| compound | space group | system | method | remark | result |
|---|---|---|---|---|---|
| Ag4BrClI2 | I4mm | two-dimensional crystal, 1-layer | vdW-DF-C09 | doubtful | electron affinity 4.44 eV |
| Sr2HfSnO6 | I4/m | (100) surface, 8.5 Å film | LDA | - | ionization energy 6.30 eV |
| ScAl5N6 | C2/m | (010) surface, 4.4 Å film | vdW-DF-cx | doubtful: it includes the strain energy of another functional's geometry | surface energy 4.05 J/m² |
| chromic fluoride | R-3c | H_F, substitution level 1/24 | PBE | - | computed widest gap near the Fermi level 0.705 eV; computed gap between filled and empty levels 0.705 eV |